Computed values

Formula; Space group; Case; Method; Class margin from G₀W₀ quasiparticle energies [eV]; E_inv (G0W0, negative for inverted bands) [eV]; Lasting inversion energy E_inv at the G_0W_0 level [eV]
CaTlInSb2 (calcium thallium indium antimonide); R-3m, no. 166; start: HSE06; G₀W₀@HSE06 with spin-orbit coupling; 0.41; -0.41; -0.41
HfZrSe2 (hafnium zirconium selenide); Pmma, no. 51; start: HSE06; G₀W₀@HSE06 with spin-orbit coupling; 0.32; -0.61; -0.32